reaction Co(CH3CH(CH2)NC(CH3)NCH(CH3)CH3)* → Co* + CH3CH(CH2)NC(CH3)NCH(CH3)CH3* on Co/Si-terminated CoSi(100) precovered with 15.4 Si per nm², A = 1.56 nm² by rev-vdW-DF2 (remark: this method puts whole depositions too far uphill; the surface itself rearranges; the layer rearranges into a higher form than its reference, and a lower one may exist; the layer rearranges into a lower form than its reference; an adsorbed state may be short-lived; the layer is metastable) -> reaction energy with each species adsorbed separately -0.53 eV
wurtzite aluminum nitride [P6_3mc, #186], complex formed by Zr on the Al site and S on the N site, q = -1, S = 1/2, approximately C1 symmetry by DD-PBE0 on HSE06 geometries (remark: the ground state is unsure) -> total spin-up minus spin-down population of the Al atoms 0.25 electrons, total spin-up minus spin-down population of the N atoms 0.20 electrons, total spin-up minus spin-down population of the S atoms 0.06 electrons, total spin-up minus spin-down population of the Zr atoms 0.48 electrons
wurtzite Zn0.67Mg0.33O with Se on 4.17% of the anion sites, stress-free, one quasi-random Zn32Mg16O46Se2 cell, lowest unconstrained path found for polarization reversal in 48 formula units by LDA (remark: not checked against measurements) -> ferroelectric switching energy barrier 56.5 meV per formula unit
ferroelectric orthorhombic hafnium oxide, complex formed by Y on the Hf site and Al on the Hf site, charge -1, spin 1/2, about C1 symmetry, nucleus: Y with 7 O at 2.13 to 2.56 Å, part of the defect, 2.56 Å from the atom with the most spin by DD-PBE0 on HSE06 geometries (remark: this charge is never the stable one; the electron may be partly the host's own; the isotropic part lacks core polarization) -> isotropic hyperfine constant a of yttrium-89 -0.35 MHz, ⁸⁹Y dipolar hyperfine coupling constant T (A∥ = A_iso + 2T) -1.07 MHz
interstitial H in amorphous Sn-Zn oxide (Sn:Zn = 1:2) by HISS (remark: a learned potential made the glass; not checked against measurements; some of its traps are shallow in r2SCAN, and may ionise in a larger cell) -> inter-site SD of the energy change on going from the hydride to a hydroxyl beside two trapped electrons at net charge -1 0.39 eV
amorphous Ga-Zn oxide (Ga:Zn = 5:1), O atom (neighbours Ga at 1.83 Å (which has 4 O), Ga at 1.92 Å (4 O), Ga at 1.96 Å (5 O), Zn at 2.39 Å (5 O); 3.71 Å from the defect) at an O vacancy (charge +2; the missing O was bonded to 3 Ga; nearest metals Ga at 1.9 Å, Ga at 2.6 Å, Ga at 2.8 Å, Ga at 3.0 Å and Ga at 3.0 Å) by HSE06 ΔSCF on r2SCAN geometries (remark: not checked against measurements; a learned potential made the glass; includes a lasting rearrangement of the glass; without the cell's charged background, about 0.2 eV higher per unit of positive charge) -> O 1s core-level binding energy shift relative to the O average in the defect-free film 0.46 eV
α-quartz SiO2(10-10) with a vicinal silanol density of 7.6 nm⁻², band of the O-H stretch of OH bonded to Si (one mode per cell) at the reacting site after the step O-H* + HfCl4 → O-HfCl3* + HCl, simulation cell of 1.3 nm² by rev-vdW-DF2 (remark: not checked against measurements; the product may have lower forms) -> IR intensity per cell with the field normal to the surface 39 km/mol
Ta4N5 [I4/m, #87], H interstitial, most stable position, H coordination: 1 N by r2SCAN -> H vibrational energy ħω (lowest of three modes, frozen host lattice) 104 meV, intermediate ħω of the three localized H modes in a rigid host lattice 106 meV, ħω_max of the three H modes (fixed host) 394 meV